Simulation summary

| Formula | Symmetry | Functional | Remark | Energy of mixing ΔE_mix (reference states: RbNa2H3 and RbLi2H3, both in space group Immm) [meV/atom] |
|---|---|---|---|---|
| orthorhombic rubidium sodium lithium hydride (RbNaLiH3) | #44 | WC | doubtful: it includes the strain energy of another functional's geometry | 16.87 |